Computed values

With PBEsol, we obtain for vacancy-ordered double perovskite Rb2SnCl6 (Fm-3m) (remark: doubtful) a hole mass (harmonic mean over directions) of 1.446 m_e.
Calculations on ordered Mg0.5Zn0.5GeO3 (#146) with HSE06@PBE yield a calculated band gap of 5.16 eV.
With PBE, we obtain for Ga2Ti2CeSb (#99) a spin polarisation near the Fermi level of 45.33 % and a largest spin moment on one atom of 0.733 μB.
Calculations on vacancy-ordered double perovskite Rb2TiCl6 (Fm-3m) with PBE yield a lattice constant a of 10.23 Å, a density of 2.677 g/cm³ and a mean distance to the nearest neighbour of 2.642 Å. In experiments on it, a = 9.94 Å (K2PtCl6 type (J1_1)) and the density is 2.92 g/cm³ (298 K).
With LDA, we obtain for SnCdTi4C2 (#187) a density of 6.532 g/cm³, a mean distance to the nearest neighbour of 2.306 Å, a lattice constant a of 3.082 Å, a lattice constant c of 13.80 Å and a mean distance from the Ti site to its 3 nearest neighbours of 2.095 Å.
Calculations on ordered Cd0.25Zn0.75Te (#215) with LDA yield a Poisson's ratio (Hill average) of 0.338, a longitudinal speed of sound in a polycrystal of 3.740 km/s, a transverse speed of sound in a polycrystal of 1.849 km/s and an elastic Debye temperature of 202.7 K.
With PBEsol, we obtain for SnPbMg2S4 (#65) a volume of 21.6 Å³ per atom.
With MACE-MPA-0+D3(BJ) (machine-learned potential), we obtain for Al2InSb3 (#156) (remark: without LO-TO splitting) a highest zone-center phonon of 303 cm⁻¹.
With HSE06, we obtain for GeSi5 (P-3m1) a calculated band gap of 0.94 eV.
With PBEsol, we obtain for Sc4Y3N7 (#166) (ordered R-3m structure with 43% unlike-atom pairs) a volume of 12.5 Å³ per atom.
With WC, we obtain for W2Ta (#139) a density of states within about 0.2 eV of the Fermi level of 0.379 states/eV per atom and a mean Fermi velocity of 8.131 10⁵ m/s.
Calculations on MoSTe (#8) (uniaxial [001] strain of +4.5%) with PBE+D3(BJ) yield an energy relative to the unstrained cell of 16.68 meV/atom and a uniaxial stress, positive in tension of 5.573 GPa.
With PBE, we obtain for CsRbSn2Br6 (P4/mmm) a calculated band gap of 0.66 eV.
With r2SCAN, we obtain for zinc blende aluminum antimonide (under biaxial strain of +2% in the (001) plane) a hole mass (harmonic mean over directions) of 0.186 m_e, an energy relative to the unstrained cell of 6.192 meV/atom and a mean in-plane stress, positive in tension of 1.659 GPa. Measurements on unstrained AlSb (zincblende, F-43m) find a hole mass of 0.4 m_e (300 K).
Calculations on Zr2InSi (P63/mmc) with TPSS yield a density of states within about 0.2 eV of the Fermi level of 0.597 states/eV per atom.
Calculations on ordered Hf0.25Zr0.75O2 (#65) with HSE06@PBE yield a calculated smallest direct gap of 5.407 eV.
Calculations on In3SbSeTe5 (Cm) (on the lattice of Bi3SbSeTe5) with PBE yield a calculated band gap of 0.30 eV.
Calculations on CO2 (P6222) with HSE06@PBE yield a calculated band gap of 8.46 eV.
Calculations on rock-salt HfC (Fm-3m) with WC yield a volume of 12.3 Å³ per atom.
Calculations on Janus SnSSe (#156) with PET-OMAD-S+D3(BJ) (machine-learned potential) yield a volume of 22.3 Å³ per atom.
Calculations on B2 RuV (#221) with PBEsol yield a formation energy of -0.22 eV per atom.
Calculations on In3V2As3 (R32) with PBEsol yield a formation energy of 0.18 eV per atom.
With PBEsol, we obtain for ordered CuIn0.5Al0.5S2 (#82) (lattice fixed to that of Cu2InAlSe4) a calculated smallest direct gap of 0.185 eV.
With PET-MAD-S 1.6 (machine-learned potential), we obtain for Al3PAsSb (#156) a lowest optical phonon at the zone centre (negative if imaginary) of 58.45 cm⁻¹.